Computed values

crystal; system; functional; remark; decadic logarithm of the forward rate coefficient in s⁻¹ at 200 °C; decadic logarithm of the forward rate coefficient in s⁻¹ at 300 °C; decadic logarithm of the forward rate coefficient in s⁻¹ at 400 °C; base-10 logarithm of the reaction probability per incident gas molecule at 300 °C, if not blocked by the layer
reaction Ir(C2H4)2(Cp)* → Ir(C2H4)2* + (Cp)* on Ir(111) precovered with 3.7 NH per nm²; 1.61 nm² cell; harmonic transition-state theory on optB88-vdW//rev-vdW-DF2; "the same calculation in rev-vdW-DF2 missed its lab check on clean surfaces' barriers; the layer has a lower arrangement that the search missed; the search may have missed a lower arrangement of the layer; a lower path, on which other bonds change too, may exist; the saddle is mainly another motion than the bond's breaking; may be too fast, as any rise to the separated fragments isn't counted"; -3.9; -1.0; 1.0; -9.5